Computed values

Q: What does r2SCAN give for LaMg2Ni (Cmcm)?
A: The La phonon band center is 82 cm⁻¹, the Mg phonon band center is 214 cm⁻¹ and the Ni phonon band center is 108 cm⁻¹.